First-principles data

## Ta2FeIr2NiZn2 (P-4m2)
PET-OMat-S (machine-learned potential) results
lowest optical phonon at the zone centre (negative if imaginary): 101.5 cm⁻¹

## hexagonal Pb₈SSe₇ (P-6m2, hexagonal)
PET-OMat-S (machine-learned potential) results
lowest optical phonon at the zone centre (negative if imaginary): 15.17 cm⁻¹

## monoclinic AgZnBi (C2/m, monoclinic)
PBEsol results
lowest optical phonon at the zone centre (negative if imaginary): 45.79 cm⁻¹

## orthorhombic Co₂NiIrAl₄ (Pmm2, orthorhombic)
r²SCAN results
remark: doubtful
lowest optical phonon at the zone centre (negative if imaginary): 96.45 cm⁻¹